DFT results

Q: What does r2SCAN+rVV10 give for CeI₄Tl [No. 12]?
A: The effective density of valence states at 300 K is 2.3e+21 per cm³, the distance to the next valence band of its spin is 0.57 eV and the distance to the valence top of the other spin is 0.58 eV.

Task: estimate the r²SCAN result for CrGaSe₈V₃ [No. 160].
Answer: effective density of valence states at 300 K 2.3e+20 per cm³, distance to the next valence band of its spin 0.00 eV and distance to the valence top of the other spin 0.34 eV

Q: What does r2SCAN+U+rVV10 give for KBa2MnCl8 [P-1]?
A: The effective density of valence states at 300 K is 1.5e+20 per cm³, the distance to the next valence band of its spin is 0.03 eV and the distance to the valence top of the other spin is 0.12 eV.

Q: What does r²SCAN give for double perovskite Ba₂EuO₆Sb?
A: The effective density of valence states at 300 K is 1.6e+20 per cm³, the distance to the next valence band of its spin is 0.00 eV and the distance to the valence top of the other spin is 0.65 eV.

Q: What does r²SCAN give for BaGdN₇Si₄ [No. 186]?
A: The effective density of valence states at 300 K is 1.5e+20 per cm³, the distance to the next valence band of its spin is 0.32 eV and the distance to the valence top of the other spin is 0.08 eV.

Q: What does r2SCAN+rVV10 give for C₆H₁₆Cl₆N₄O₄Re [No. 2]?
A: The effective density of valence states at 300 K is 5.9e+20 per cm³, the distance to the next valence band of its spin is 0.00 eV and the distance to the valence top of the other spin is 0.66 eV.

Q: What does r2SCAN+U give for rutile vanadium(IV) oxide?
A: The effective density of valence states at 300 K is 3.8e+20 per cm³, the distance to the next valence band of its spin is 0.00 eV and the distance to the valence top of the other spin is 0.72 eV.

Task: estimate the r2SCAN+U result for F₆MgW [No. 148].
Answer: effective density of valence states at 300 K 1.6e+21 per cm³ and distance to the next valence band of its spin 0.00 eV

Q: What does r²SCAN give for O₆PaPuV [No. 163]?
A: The effective density of valence states at 300 K is 7.6e+20 per cm³, the distance to the next valence band of its spin is 0.00 eV and the distance to the valence top of the other spin is 1.92 eV.

Q: What does r2SCAN+U give for TlCuFeF6 [C2]?
A: The effective density of valence states at 300 K is 1.7e+21 per cm³, the distance to the next valence band of its spin is 0.62 eV and the distance to the valence top of the other spin is 0.50 eV.

Task: estimate the r2SCAN+U result for AcMo(BO3)2 [R-3].
Answer: effective density of valence states at 300 K 2e+20 per cm³, distance to the next valence band of its spin 0.09 eV and distance to the valence top of the other spin 1.59 eV

Q: What does r2SCAN+U give for CrF₈Sr₂ [No. 12]?
A: The effective density of valence states at 300 K is 7.8e+20 per cm³, the distance to the next valence band of its spin is 0.27 eV and the distance to the valence top of the other spin is 0.66 eV.

Q: What does r2SCAN+U give for spinel cobalt(II) chromite?
A: The effective density of valence states at 300 K is 2.9e+21 per cm³, the distance to the next valence band of its spin is 0.00 eV and the distance to the valence top of the other spin is 0.85 eV.

Task: estimate the r2SCAN+rVV10 result for Cl₆Fr₂GdRb [No. 225].
Answer: effective density of valence states at 300 K 1.1e+21 per cm³, distance to the next valence band of its spin 0.00 eV and distance to the valence top of the other spin 0.00 eV

Q: What does r2SCAN+U give for Ba₂Cu₂F₁₂Ni [No. 2]?
A: The effective density of valence states at 300 K is 1.5e+20 per cm³, the distance to the next valence band of its spin is 0.62 eV and the distance to the valence top of the other spin is 0.27 eV.

Task: estimate the r2SCAN+U+rVV10 result for Br₆LiMoNa [No. 163].
Answer: effective density of valence states at 300 K 9e+19 per cm³, distance to the next valence band of its spin 0.00 eV and distance to the valence top of the other spin 0.38 eV

Task: estimate the r2SCAN+rVV10 result for BCl₁₈Rb₄Zr₆ [No. 12].
Answer: effective density of valence states at 300 K 3.1e+20 per cm³, distance to the next valence band of its spin 0.00 eV and distance to the valence top of the other spin 0.10 eV